{"compound": "ScZr2In3", "space_group": "Cmmm", "system": "(100) facet, 8.8 Å film", "method": "HSE06", "electron work function [eV]": 3.89}
{"compound": "BaLaAu4", "system": "slab cut parallel to the (11-20) plane, about 7 Å thick (on the ordered crystal's own axes)", "method": "PBEsol", "electron work function [eV]": 3.49}
{"compound": "Cr2AlB2", "space_group": "Cmmm", "system": "(100) facet, 4.4 Å film", "method": "r2SCAN+rVV10", "remark": "doubtful", "electron work function [eV]": 4.45}
{"compound": "Mg2Ir3Sb", "space_group": "P-3m1", "system": "(10-10) facet, 7.7 Å film", "method": "rev-vdW-DF2", "electron work function [eV]": 4.55}
{"compound": "W5Ag3", "space_group": "Immm", "system": "(100) facet, 5.0 Å film", "method": "HSE06", "remark": "doubtful: the cell's symmetry or starting geometry may have kept it from a lower structure", "electron work function [eV]": 4.01}
{"compound": "Ce2Pd2Cd", "system": "slab cut parallel to the (100) plane, about 12 Å thick", "method": "PBEsol", "electron work function [eV]": 2.89}
{"compound": "CrBr2", "space_group": "P42/mnm", "system": "(001) facet, 3.7 Å film", "method": "PBEsol", "electron work function [eV]": 4.82}
{"compound": "ZrCu2Si2", "space_group": "I4/mmm", "system": "(100) facet, 11.2 Å film", "method": "PBEsol", "electron work function [eV]": 4.69}